Computed values

- N1 Ni2 Si2 Sr1 (101) [I4/mmm]: r²SCAN (remark: on (101), O next to Sr, H to Ni) barrier to splitting adsorbed H2O in r2SCAN 0.56 eV, transition-state energy for splitting H2O in r2SCAN -0.398 eV
- Ag2Te2S [C2/m], (001) surface: r²SCAN (remark: on (001), O next to Ag and Te, H to S) barrier to splitting adsorbed H2O in r2SCAN 1.20 eV, transition-state energy for splitting H2O in r2SCAN 0.945 eV
- La1 Pt1 Sn1 (11-21) [P-62m]: r²SCAN (remark: on the PtSn side of (11−21), O next to La, H to La and Pt) barrier to splitting adsorbed H2O in r2SCAN 0.32 eV, energy of H2O's fragments side by side in r2SCAN -1.62 eV, transition-state energy for splitting H2O in r2SCAN -0.566 eV
- C15 HfW2 (311) [Fd-3m]: r²SCAN (remark: on (311), O next to Hf, H to Hf and W) barrier to splitting adsorbed H2O in r2SCAN 0.25 eV, energy of H2O's fragments side by side in r2SCAN -2.67 eV, transition-state energy for splitting H2O in r2SCAN -0.874 eV